First-principles data

With r²SCAN+U, we obtain for Ba4Co6F19 [C2] a magnetisation of 0.028 T.
Calculations on SrW₂O₆ [No. 12] with r²SCAN+U yield a magnetisation of 0.18 T.
With DFT-r2SCAN, we obtain for Na₃Bi₂MnS₆ [No. 12] a magnetisation of 0.17 T.
Calculations on Cr₄InAlC₂ [No. 187] with DFT-r2SCAN yield a magnetisation of 0.056 T and a spin polarisation at Fermi level of 30 %.
Calculations on Ni₁₄GaP [No. 123] with DFT-r2SCAN yield a magnetisation of 0.55 T and a spin polarisation at Fermi level of -73 %.
With DFT-r2SCAN, we obtain for Ba₂Cu₃O₆ [No. 69] a magnetisation of 0.069 T and a spin polarisation at Fermi level of 100 %.
Calculations on RbCeS₂ [No. 166] with r²SCAN+rVV10 yield a magnetisation of 0.098 T.
With DFT-r2SCAN, we obtain for Sr₂FeO₃S [No. 129] a magnetisation of 0.43 T and a spin polarisation at Fermi level of 53 %.
With r²SCAN+U+rVV10, we obtain for BaMnGe₂Cl₈ [No. 2] a magnetisation of 0.18 T.
Calculations on CoNi₂Al₃ [No. 123] with DFT-r2SCAN yield a magnetisation of 0.15 T and a spin polarisation at Fermi level of 9 %.
Calculations on Ca₃La₂Sb₃O₁₄ [No. 12] with DFT-r2SCAN yield a magnetisation of 0.039 T and a spin polarisation at Fermi level of -96 %.
With DFT-r2SCAN, we obtain for AgCu(SO₄)₂ [No. 148] a magnetisation of 0.17 T.